Calculations on V_O + Se near the interface of a-Al₂O₃ on a-InGaZnO₄ (0.6 Å from interface 1 on the amorphous Al₂O₃ side) with HISS (remark: one site in one model; includes a wider rearrangement of the stack; not checked against measurements) yield a dissociation energy for release of a free Se atom, defect charge q = 0 in both initial and final states of 4.44 eV.